Simulation summary

formula & case & theory & remark & thermochemical threshold at 0 K [eV] \\
\hline
F-loss channel forming SiHFCl⁻ in DEA to gaseous SiHF2Cl & - & ωB97M-V//ωB97X-D3(BJ) & not checked against measurements & 4.68 \\
dissociative electron capture by gaseous GaHBr to give GaBr + H⁻ & - & ωB97M-V//ωB97X-D3(BJ) & not checked against measurements & 0.19 \\
gas-phase EI fragmentation pathway BHF2 + e⁻ → BHF + F⁺ + 2e⁻ & - & ωB97M-V//ωB97X-D3(BJ) & not checked against measurements & 24.87 \\
dissociative ionization of gaseous AlBr3(CO) to AlBr3⁺ + CO + 2e⁻ by electron impact & - & ωB97M-V//ωB97X-D3(BJ) & not checked against measurements & 10.87 \\
dissociative electron capture by gaseous SiFI3 to give SiFI2 + I⁻ & - & PBE0-D3(BJ)//ωB97X-D3(BJ) & not checked against measurements & -0.01 \\
gas-phase dissociative electron attachment e⁻ + LaCl2(NEtMe) → LaCl2⁻ + NEtMe & - & r²SCAN-D4//ωB97X-D3(BJ) & not checked against measurements & 2.35 \\
gas-phase dissociative ionization e⁻ + B(SMe)3 → B(SMe)2 + SMe⁺ + 2 e⁻ & - & PBE0-D3(BJ)//ωB97X-D3(BJ) & not checked against measurements & 13.24 \\
H-loss channel forming BCl⁻ in DEA to gaseous BHCl & - & B2GP-PLYP-D3(BJ)//ωB97X-D3(BJ) & not checked against measurements & 2.83 \\
gas-phase dissociative electron attachment e⁻ + Se(OH)(OiPr) → Se(OiPr) + OH⁻ & - & PBE0-D3(BJ)//ωB97X-D3(BJ) & not checked against measurements & 1.19 \\
the gas-phase dissociative electron attachment e⁻ + HfF4(OMe2) → HfF4⁻ + Me2O & - & B2GP-PLYP-D3(BJ)//ωB97X-D3(BJ) & not checked against measurements & 0.58 \\
the gas-phase dissociative ionization e⁻ + AlMe(OH) → AlMe + OH⁺ + 2 e⁻ & - & PBE0-D3(BJ)//ωB97X-D3(BJ) & not checked against measurements & 16.93 \\
electron-induced dipolar dissociation of gaseous O3 into O⁻ and O2⁺ & parent molecule: ozone & ωB97M-V//ωB97X-D3(BJ) & not checked against measurements; spin-contaminated & 11.46 \\
gas-phase dissociative electron attachment e⁻ + Si(SiMe3)Cl2 → SiCl2 + SiMe3⁻ & - & B2GP-PLYP-D3(BJ)//ωB97X-D3(BJ) & not checked against measurements & 1.08 \\
electron-induced dipolar dissociation of gaseous SiHFCl into Cl⁻ and SiHF⁺ & - & r²SCAN-D4//ωB97X-D3(BJ) & not checked against measurements & 9.39 \\
dissociative (e,2e) reaction of gas-phase SiH3(OCH2CF3) leading to neutral SiH3 and structurally rearranged OCH2CF3⁺ & - & B2GP-PLYP-D3(BJ)//ωB97X-D3(BJ) & not checked against measurements & 12.56 \\
gas-phase EI fragmentation pathway InFI2 + e⁻ → InFI + I⁺ + 2e⁻ & - & r²SCAN-D4//ωB97X-D3(BJ) & not checked against measurements & 12.89 \\
gas-phase dissociative electron attachment e⁻ + In(MeCp)Me2 → InMe2 + MeCp⁻ & - & ωB97M-V//ωB97X-D3(BJ) & not checked against measurements & 0.90 \\
gas-phase dissociative electron attachment e⁻ + AlH(nBu) → Al(nBu) + H⁻ & - & CCSD(T)//ωB97X-D3(BJ) & not checked against measurements & 1.27 \\
the gas-phase dissociative electron attachment e⁻ + Hf(NMe2)(OMe) → Hf(OMe) + NMe2⁻ & - & ωB97M-V//ωB97X-D3(BJ) & not checked against measurements & 3.35 \\
dissociative electron capture by gaseous ZrCl3(NC4H8) to give ZrCl2(NC4H8) + Cl⁻ & ligand: pyrrolidino & B2GP-PLYP-D3(BJ)//ωB97X-D3(BJ) & not checked against measurements & 1.57 \\
gas-phase dissociative electron attachment e⁻ + SnMe2Et → SnMe2⁻ + C2H5 & - & ωB97M-V//ωB97X-D3(BJ) & not checked against measurements & 0.76 \\
electron-induced dipolar dissociation of gaseous CClBrI into Cl⁻ and CBrI⁺ & - & r²SCAN-D4//ωB97X-D3(BJ) & not checked against measurements & 7.84 \\
gas-phase ion-pair formation e⁻ + SiMe3(NEtMe) → SiMe2(NEtMe)⁺ + CH3⁻ + e⁻ & - & ωB97M-V//ωB97X-D3(BJ) & not checked against measurements & 9.14 \\
gas-phase dissociative electron attachment e⁻ + P(vinyl)2 → P(vinyl) + C2H3⁻ & - & PBE0-D3(BJ)//ωB97X-D3(BJ) & not checked against measurements & 2.75 \\
gas-phase DEA pathway of HfF3(NH2) with HfF3⁻ as the ionic fragment and NH2 as the neutral fragment & - & CCSD(T)//ωB97X-D3(BJ) & not checked against measurements & 3.29 \\
electron-induced dipolar dissociation of gaseous CoFCl2 into F⁻ and CoCl2⁺ & - & r²SCAN-D4//ωB97X-D3(BJ) & not checked against measurements & 10.16 \\
dissociative electron capture by gaseous GeOI2 to give GeOI + I⁻ & - & r²SCAN-D4//ωB97X-D3(BJ) & not checked against measurements & -0.97 \\
gas-phase negative-ion formation process PtH + e⁻ → H + Pt⁻ & - & PBE0-D3(BJ)//ωB97X-D3(BJ) & not checked against measurements & 1.49 \\
the gas-phase ion-pair formation e⁻ + PH2(OEt) → PH2⁻ + OEt⁺ (rearranged) + e⁻ & - & r²SCAN-D4//ωB97X-D3(BJ) & not checked against measurements & 8.36 \\
gas-phase ion-pair formation e⁻ + BMe2(NHMe) → BMe(NHMe)⁺ + CH3⁻ + e⁻ & - & CCSD(T)//ωB97X-D3(BJ) & not checked against measurements & 10.24 \\
the gas-phase dissociative ionization e⁻ + GeHBr2 → GeBr2 + H⁺ + 2 e⁻ & - & r²SCAN-D4//ωB97X-D3(BJ) & not checked against measurements & 15.06 \\
the gas-phase dissociative ionization e⁻ + CH2FCH=CH2 → CH2FCHCH + H⁺ + 2 e⁻ & parent molecule: 3-fluoropropene & PBE0-D3(BJ)//ωB97X-D3(BJ) & - & 18.25 \\